First-principles data

| Crystal | Symmetry | System | Method | Remark | Result |
|---|---|---|---|---|---|
| tetragonal F₁₈Pb₃Y₄ | P4̄2₁c, #114 | - | HSE06 | - | theoretical smallest direct gap 6.61 eV |
| monoclinic CaLiMg₃N₄Y | Pc, #7 | - | r²SCAN+rVV10 | - | G-modulus 93 GPa; elastic modulus (E) 222 GPa |
| rhombohedral Co₂Ga₄Ni₅Sb₄ | R3̄m, #166 | - | r2SCAN | - | formation energy from the elements -0.2 eV atom⁻¹ |
| tetragonal BiMgO₆Ta | P4̄2₁m, #113 | - | r2SCAN | - | G-modulus 82 GPa; elastic modulus (E) 211 GPa |
| tetragonal Gd₂LuMg₂NO₁₁Si₃ | I4̄, #82 | - | r2SCAN | - | cell volume per atom 11 Å³ per atom |
| PbAl2O4 | Ama2 | (100) surface | r2SCAN | - | E_vac − E_VBM 6.4 eV |
| orthorhombic BiPb₂Sr (061) surface | Cmcm, #63 | - | r²SCAN+rVV10 | perhaps lowered by a distortion | surface energy γ 0.4 J m⁻² |
| PdW8O23 | P1 | - | HSE06 | - | formation energy from the elements -2.0 eV atom⁻¹ |
| cubic AgCa₃Pd₁₂ (211) surface | Im3̄m, #229 | - | r2SCAN | - | surface energy γ 1.3 J m⁻² |
| tetragonal Bi₄Pb₃Pd₃ (103) surface | I4/m, #87 | - | r²SCAN+rVV10 | - | surface energy γ 0.7 J m⁻² |
| rhombohedral Ge₃O₆Ti | R3, #146 | - | r2SCAN | - | G-modulus 24 GPa; elastic modulus (E) 60 GPa |
| orthorhombic As₂CsNi₄ | Cmmm, #65 | - | r2SCAN | the magnetic order is undecided | magnetic moment 0.0 μ_B/atom |
| trigonal Ca₃Ge₆Y₇ | P312, #149 | - | r2SCAN | - | calculated density 4.76 g cm⁻³; energy relative to competing phases 17 meV per atom; cohesive energy of the solid 4.52 eV atom⁻¹; DOS at EF 0.11 per eV per atom |
| trigonal IrNNa₂ | P3₁12, #151 | - | r2SCAN | - | formation energy from the elements -0.2 eV atom⁻¹ |
| monoclinic NaNi₃O₆ | C2/m, #12 | - | r²SCAN+U+rVV10 | - | G-modulus 47 GPa; elastic modulus (E) 117 GPa |
| tetragonal Al₇Pd₁₆Ti₃Zr₃ | P4/mmm, #123 | - | r2SCAN | - | G-modulus 59 GPa; elastic modulus (E) 157 GPa |
| rhombohedral Cu₃Li₃MgTe₄ | R3m, #160 | - | r²SCAN+rVV10 | - | calculated density 5.54 g cm⁻³; energy relative to competing phases 36 meV per atom; cohesive energy of the solid 3.30 eV atom⁻¹ |
| Ag16Cd7GaMoSi7Te8Se24 | Cm | - | r²SCAN+rVV10 | the magnetic order is undecided | site magnetic moment (max.) 1.97 μ_B; magnetization 0.00 T; energetic preference for ferromagnetism over the lowest-lying alternative ordering -1 meV per magnetic atom |
| orthorhombic Na₃VO₄ (trisodium vanadate) | Pmn2₁, #31 | helium interstitial defect | r2SCAN | - | net spin moment change of the simulation cell after inserting one helium atom 0.00 μ_B |
| G-phase Hf₆Pd₁₆Si₇ | - | - | r2SCAN | - | calculated density 11.10 g cm⁻³; energy relative to competing phases 65 meV per atom; cohesive energy of the solid 5.51 eV atom⁻¹; DOS at EF 0.41 per eV per atom |
| Ba16Hf8S35 | P1 | - | HSE06 | - | theoretical smallest direct gap 1.09 eV |
| orthorhombic FeGe₂Mg | Pbam, #55 | - | r2SCAN | - | calculated density 5.96 g cm⁻³; energy relative to competing phases 141 meV per atom; cohesive energy of the solid 3.55 eV atom⁻¹; DOS at EF 0.41 per eV per atom |
| tetragonal Si₃Zr₅ | I4/mcm, #140 | - | r2SCAN | - | magnetic moment 0.0 μ_B/atom |
| monoclinic B₄C₄CaLi₂ | P2/c, #13 | - | r²SCAN+rVV10 | - | magnetic moment 0.0 μ_B/atom |